[r²SCAN] NiPt(001) surface (I4_1/amd), 9.5 Å thick (remark: doubtful): orbital contribution to the magnetic moment of the most magnetic element = 0.019 μB